Simulation summary

CaScZnGa, (110)-oriented slab, about 7 Å thick, with La for the outermost Ca
functional: MS-PBEl
average DOS within approximately ±0.2 eV of the Fermi level: 0.803 states/eV per atom

AsP3Te6 [Cm]
functional: rVV10
average distance from As to its 6 nearest neighbors: 2.959 Å
average distance from P to its 6 nearest neighbors: 2.942 Å